Simulation summary

With hybrid DFT (HSE06), we obtain for the Ti(Si)-P(Si) associate in β-silicon nitride (charge -2, spin 1/2, about C1 symmetry, nucleus: Si with 4 N at 1.68 to 1.75 Å, 3.1 Å from the atom with the most spin, the lower in isotropic coupling's size of 2 such) (remark: the isotropic part lacks core polarization) a Fermi-contact hyperfine coupling a for silicon-29 of -19.2 MHz and an A_dip(²⁹Si) (A∥ = A_iso + 2A_dip) of -0.47 MHz.

Calculations on ZnO in the flat-layer P6_3/mmc-type hexagonal structure (planarity imposed), 8.33% of cation sites occupied by Ca (clamped to the wurtzite phase's (0001) plane at +3% biaxial strain, one quasi-random Zn44Ca4O48 cell) with DFT (r2SCAN) (remark: not checked against measurements) yield an a of 3.380 angstrom and a lattice constant c of 4.659 angstrom.

With r²SCAN ΔSCF, we obtain for the Sb(Ge)-N(Ge) associate in diamond-cubic germanium (space group Fd-3m, #227) (at the measured lattice, charge 0, atom: N with 3 Ge at 1.94 to 1.95 Å, part of the defect) (remark: such values missed their lab check; one k-point can split like atoms by about 0.3 eV) a N 1s binding energy minus that of nitrogen substituting for germanium in charge state -1 of 0.23 eV, an initial-state component of the N 1s XPS chemical shift, referenced to nitrogen substituting for germanium in the -1 charge state of 0.20 eV and a final-state relaxation contribution to the N 1s BE shift (reference: N on the Ge sublattice at charge -1) of 0.03 eV.

With DFT (r2SCAN), we obtain for Sr-doped m-Hf0.5Zr0.5O2 (P21/c), 6.25 cat% Sr, with 3.12% compensating O vacancies (clamped to the polar phase's (001) plane at -2% biaxial strain, in its own lowest orientation, one quasi-random Hf15Zr15Sr2O62 cell) (remark: not checked against measurements) an energy relative to the polar orthorhombic Pca2_1 film of -19.2 meV per formula unit.

Calculations on the Si(Al)-Ga(Al) associate in sapphire (aluminum oxide) (charge 0, spin 1/2, about C3 symmetry, nucleus: Si with 6 O at 1.81 to 1.82 Å, part of the defect, 2.9 Å from the atom with the most spin) with r²SCAN on HSE06 geometries (remark: this charge is never the stable one; the isotropic part lacks core polarization) yield a Fermi-contact hyperfine coupling a for silicon-29 of 2.83 MHz and an A_dip(²⁹Si) (A∥ = A_iso + 2A_dip) of -0.45 MHz.

Calculations on a Ga dangling bond (backed by three N) near the interface of SiO2 on the polar faces of GaN (0.7 Å into the GaN from interface 1, the Ga face, (0001), of GaN against SiO2, total charge 0, reaction: among the atoms of Ga• + H2S, a step that breaks Ga-O, Ga-O and S-H and forms Ga-H and Ga-S) with DFT (r2SCAN) (remark: one path at one site in one model; a more direct path may be much lower; the top is that of the reactants' approach, before the bond breaks; not checked against measurements) yield an Ea,fwd of 0.58 eV and an energy of the transition state relative to the final state of 1.72 eV.

With DD-r²SCAN, we obtain for the V(O)-Ge(Si) associate in alpha-quartz silica (net spin 0 μB at charge 0 and 1 μB at charge -1) (remark: the same atoms are lower as another defect; such values missed their lab check) a vertical photoionization energy for electron emission from charge state -1 of 3.93 eV and a vertical PL energy, valence band hole captured by the defect at q = -1 of 6.65 eV.

With CCSD(T)//ωB97X-D3(BJ), we obtain for the gas-phase dissociation MoCpMe(CO) → MoCp(CO) + CH3 (remark: not checked against measurements; some of this molecule's thresholds have a large triples correction; a ground state's spin is unsure) a BDE(0 K) of 2.40 eV.

Calculations on an O atom (neighbours Ga at 1.89 Å (which has 3 O), Zn at 1.92 Å (4 O), Zn at 2.05 Å (4 O), Ga at 2.29 Å (5 O); 2.84 Å from the defect) at an O vacancy holding one H (charge 0; as H on metal; the missing O was bonded to 3 Ga; nearest metals Ga at 1.9 Å, Ga at 2.0 Å, Ga at 2.4 Å, Zn at 2.9 Å and Zn at 3.4 Å) in amorphous gallium zinc oxide with an atomic Ga:Zn ratio of 1:1 with LAK on r²SCAN geometries (remark: not checked against measurements; a learned potential made the glass; it may ionize in a larger cell; this form is never the stable one in HSE06) yield a ¹⁷O a_iso of -49.9 MHz, a principal ¹⁷O hyperfine coupling constant of smallest magnitude of -42.9 MHz, a principal value of A(¹⁷O) with the second-largest magnitude of -43.0 MHz and a principal ¹⁷O hyperfine coupling constant of largest magnitude of -63.8 MHz.

Calculations on an O atom (bonded to 1 In and 2 Ga at 1.88 to 2.23 Å) in amorphous indium gallium oxide with an atomic In:Ga ratio of 3:1 (defect-free, quenched sample 5) with HSE06 on r²SCAN geometries (remark: such values missed their lab check; a learned potential made the glass) yield an oxygen-17 quadrupolar coupling C_Q of 4.82 MHz.

Calculations on 4H-SiC(000-1), with one H on each top C atom, after replacing 1.0 H per nm² by Br (0.98 nm² cell) with r²SCAN+rVV10 (remark: on the hexagonally stacked one of this polytype's two terraces) yield a pre-modification mean Bader charge of surface C that becomes bonded to 1 added Br of -2.19 e, a mean Bader charge of surface C bonded to 1 added Br, after modification of -2.05 e, a pre-modification average C–Si back-bond distance (bonds that remain unbroken) at surface C sites that bind 1 added Br of 1.873 angstrom and a mean bond distance from surface C carrying 1 added Br to its back-bonded Si neighbors, intact bonds, after modification of 1.885 angstrom.

Calculations on the etch step (*Si)3Si(OH) + HCl(g) → (*Si)2SiCl(OH) + *SiH (HCl breaking the Si-Si back bond) on Si(111):OH (one OH bound to each first-layer Si) (1.15 nm² cell) with r²SCAN+rVV10 (remark: not checked against measurements) yield an E(product) − E(separated reactants) of -0.20 eV and a reaction energy from separated reactants to product at the most favorable site found of -0.42 eV.

With optB86b-vdW, we obtain for a bilayer of GaSe-type Ga2SSe (Se-Ga-Ga-S from the bottom) on ZrS2 in AbC AccA stacking (sites lettered from the bottom, anions in capitals, strained to a common lattice) (remark: not checked against measurements) a valence band edge Ev relative to the vacuum above the top surface of -6.224 eV and a vacuum-aligned CBM (top-side vacuum reference) of -5.608 eV.

Calculations on Bi-site Ir in monoclinic BiSbTe<sub>3</sub> (space group P2/m) (ordered alloy, chemical potentials referenced to the elemental phases) with rev-vdW-DF2 with HSE06 band edges (remark: an unsure finite-size correction; not checked against measurements) yield a formation energy (EF = Eg/2) of 0.81 eV and a favoured charge state with the Fermi energy at the middle of the band gap of 0.00 e.

With DD-r²SCAN, we obtain for a Co(Hf) center in zircon-type hafnium silicate (net spin 5 μB at charge 0 and 4 μB at charge -1) a ΔQ (0/-1) of 2.90 amu^½ Å and a maximum atomic displacement between charge states 0 and -1 of 0.16 angstrom.

With transition-state theory on r²SCAN+rVV10 with PBEsol's prefactor, we obtain for a single Ta adatom at an A step (with a square microfacet) of Pt(111) (remark: this method missed its lab check on barriers; the adatom is metastable, as it's lower once it enters or rearranges the surface; the slab's magnetism may be an artefact; only a scale, as the barrier is under 3 kT) a Γ_hop per path on the terrace at 250 °C of 1.8e+11 s⁻¹ and a Γ_hop per path on the terrace at 400 °C of 3.4e+11 s⁻¹.

With hybrid DFT (HSE06), we obtain for the H(i)-Y(Al) associate in wurtzite aluminum nitride (space group P63mc, #186) (charge 0, spin 1/2, about Cs symmetry, nucleus: N with 3 Al at 1.87 Å and 1 Y at 2.22 Å, 2.28 Å from the atom with the most spin) (remark: this charge is never the stable one) a ¹⁴N HFC principal value Aii (lowest in magnitude) of 3.28 MHz, a ¹⁴N principal hyperfine coupling constant (middle by magnitude) of 3.28 MHz, a largest-magnitude principal component of the nitrogen-14 hyperfine interaction of 10.5 MHz and a core-polarization contribution to the ¹⁴N isotropic hyperfine coupling constant of -2.09 MHz.

With r²SCAN+rVV10, we obtain for an unsupported 6-cation-layer Hf0.5Zr0.5O2 (100) slab cleaved from the centrosymmetric orthorhombic Pbcn phase (indexed on a 4.9 × 5.7 × 5.2 Å cell, Hf and Zr in alternate planes, with 1 × (O replaced by NH) on each face per 30 Å² cell) (remark: not checked against measurements; the bare film is only metastable; it may have no barrier to the lower form; sensitive to the arrangement of H; only metastable) a change in ionization potential relative to the bare film (from the bulk VBM, averaged over both surfaces) of -1.13 eV.

Calculations on an In atom (with a share of the trapped electrons; neighbours O at 2.09, 2.24 and 2.26 Å; nearest metal Zn at 2.54 Å; 1.81 Å from the defect) at an O vacancy (charge 0; the missing O was bonded to 2 In, 1 Ga and 1 Zn; nearest metals Zn at 1.4 Å, In at 1.8 Å, In at 2.3 Å, Ga at 2.7 Å and Ga at 3.8 Å) in amorphous 2:3:1 indium-gallium-zinc oxide with DFT (r2SCAN) (remark: such values missed their lab check, which had only other elements; a learned potential made the glass) yield a ¹¹⁵In nuclear quadrupole coupling constant (C_Q) of -422 MHz and a quadrupolar asymmetry parameter ηQ of 0.52.

With B2GP-PLYP-D3(BJ)//ωB97X-D3(BJ), we obtain for the gas-phase ion-pair formation e⁻ + Fe(C6H6)(C4H6) → Fe(C6H6)⁻ + 1,3-C4H6⁺ + e⁻ (ligand: butadiene) (remark: not checked against measurements; the double hybrid and the other functionals disagree; a ground state's spin is unsure) a reaction threshold energy from thermochemistry at 0 K of 12.46 eV.

With DFT (r2SCAN), we obtain for the Y(Zr)-C(O) associate in monoclinic zirconium dioxide (charge +3, on the O site with 3 Zr at 2.05 to 2.16 Å) a Bader charge on a single O atom at 1.5 Å from the defect centre of -1.32 e, a Bader charge on a single O atom at 2.0 Å from the defect centre of -1.38 e, a Bader charge on a single O atom at 2.4 Å from the defect centre of -1.33 e, a Bader charge on a single Zr atom at 2.5 Å from the defect centre of 2.61 e, a Bader charge on a single O atom at 2.9 Å from the defect centre of -1.31 e and a Bader charge on a single Zr atom at 3.0 Å from the defect centre of 2.60 e.

With ωB97M-V/SMD//B3LYP-D4, we obtain for the second transition state of F⁻ attack on the SiCN model cluster SiF3-NHSi(CH3)3 in aqueous solution (Si–N cleavage pathway) (3 further explicit waters, etchant at 1 mol/L, associative path; at this point: Si-O forms) a Wiberg index of the scissile Si–N bond to the leaving group of 0.70, an IAO partial charge of the central Si of 1.97 e, an IAO charge on the leaving N of -1.15 e and a Wiberg bond index (WBI) for the incipient Si–O bond of 0.12.

Calculations on an H atom (of a hydroxyl; nearest O at 0.982 and 1.81 Å; its O has Zn at 1.99 Å (which has 4 O), In at 2.17 Å (6 O), Ga at 2.27 Å (5 O)) at interstitial H (charge +1; as a hydroxyl; nearest metals Zn at 2.3 Å, Ga at 2.6 Å, Ga at 2.7 Å, In at 2.9 Å and Zn at 2.9 Å) in amorphous 1:1:4 indium-gallium-zinc oxide with DFT (r2SCAN) (remark: such values missed their lab check, which had only other elements; a learned potential made the glass) yield a C_Q (e²qQ/h) of ²H of 0.243 MHz and a quadrupolar asymmetry parameter ηQ of 0.01.

Calculations on the reaction SiN(CH3)2* → N(CH3)2* + Si* on Ru/Si-terminated CsCl-type RuSi(110) precovered with 14.4 Si per nm² (0.97 nm² cell) with harmonic transition-state theory on optB88-vdW//rev-vdW-DF2 (remark: the same calculation in rev-vdW-DF2 missed its lab check on clean surfaces' barriers; the surface itself rearranges) yield a log10(k1/s⁻¹), forward step, T = 200 °C of 1.5, a log10(k1/s⁻¹), forward step, T = 300 °C of 3.4 and a log10(k1/s⁻¹), forward step, T = 400 °C of 4.7.

Calculations on diffusion of interstitial C in Ta4N5 (space group I4/m, #87) (on the way C takes a site of N and pushes that atom out) with DFT (r2SCAN) (remark: not checked against measurements) yield an Em along [001] (no ZPE) of 3.08 eV and a [001] migration barrier ΔE_mig including zero-point vibrational energy (ZPVE) of 3.03 eV.

Calculations on the reaction CH3NCHCCH2* → CH2CCHNCH2* + H* on Al/Cu-terminated θ-CuAl2(101) with rev-vdW-DF2 (remark: not checked against measurements) yield a reaction energy for separately adsorbed reactants and products of 0.71 eV.

With r²SCAN+rVV10, we obtain for an N atom (bonded to 2 C and Si) of intact adsorbed SiMe2(NMe2)2 on bare InP (110) substrate (coverage 0.68 per nm²) a N–C bond length of 1.45 angstrom, a N–Si bond length of 1.70 angstrom and a height above the topmost non-hydrogen atom of the adsorbate-free surface of 3.3 angstrom.

With r²SCAN with half a core hole, we obtain for an O atom (neighbours Ga at 1.89 Å (which has 4 O), Ga at 1.93 Å (4 O), Ga at 1.98 Å (4 O); 2.02 Å from the defect) at an O vacancy (charge +2; the missing O was bonded to 3 Ga; nearest metals Ga at 2.3 Å, Ga at 2.3 Å, Ga at 2.5 Å, Ga at 3.1 Å and Ga at 3.1 Å) in Ga2O3 (amorphous) (remark: such values missed their lab check; a learned potential made the glass) an O K-edge XAS onset shift vs. the same atom in the defect-free structure of 0.24 eV and an O K-edge XANES centroid shift (same atom, with defect minus without) of -0.45 eV.

Calculations on the Mn(Ga)-B(Ga) associate in alpha-gallium nitride (charge 0, spin 2, about C1 symmetry, nucleus: Ga with 4 N at 1.94 to 1.96 Å, 3.24 Å from the atom with the most spin) with DD-PBE0 on HSE06 geometries (remark: the isotropic part lacks core polarization) yield a Fermi contact term for ⁶⁹Ga of 15.1 MHz and an axial hyperfine coupling constant b of ⁶⁹Ga (with A∥ = a + 2b) of 1.20 MHz.

Calculations on the product complex of the gas-phase protolysis Cu(hfac)(cod) + HCl → Cu(cod)Cl + Hhfac (singlet; Hhfac: hexafluoroacetylacetone (enol), cod: 1,5-cyclooctadiene, hfac: hexafluoroacetylacetonate) with ωB97X-D3(BJ) yield an entropy difference ΔS vs. free reactants (298 K, 1 bar) of -137.7 J/(mol K) and a Hirshfeld charge of the first reactant fragment of 0.27 e.

With optB88-vdW//rev-vdW-DF2, we obtain for N2O(ads) → N2(ads) + O(ads) on acetylacetonate-covered Ir(111) (3.1 ligands/nm²) (1.61 nm² cell, acac: acetylacetonate) (remark: the same calculation in rev-vdW-DF2 missed its lab check on clean surfaces' barriers; the layer rearranges into a lower form than its reference; the layer has a lower arrangement that the search missed; the search may have missed a lower arrangement of the layer) a reverse reaction barrier with respect to separately adsorbed products of 1.66 eV.

With ωB97M-V/SMD//B3LYP-D4, we obtain for aqueous Si–Si bond cleavage in SiHF2-SiH3 (a cluster model of silicon) by H2O with the assistance of H3PO4 (3 further explicit waters, etchant at 1 mol/L, associative path) (remark: this method missed its lab check) a ΔG‡ at 25 °C (maximum rise in G from the reactants or any prior minimum) of 101.0 kJ mol⁻¹, a log10 of the Eyring rate constant per bond (s⁻¹) at 25 °C and 1 M etchant of -4.9 and a log10 k_Eyring (second order, per bond, k in L mol⁻¹ s⁻¹, dilute limit, 25 °C) of -4.9.